Computed values

gaseous W(CO)5(thf) (name: pentacarbonyl(tetrahydrofuran)tungsten) was studied in ωB97M-V without VV10//ωB97X-D3(BJ) (remark: not checked against measurements), where its mean static electronic polarizability volume α′ equals 26.7 Å³. gaseous Te(NEtMe)2 (name: bis(ethylmethylamido)tellurium) was studied in ωB97M-V without VV10//ωB97X-D3(BJ) (remark: not checked against measurements), where its mean static electronic polarizability volume α′ equals 19.8 Å³.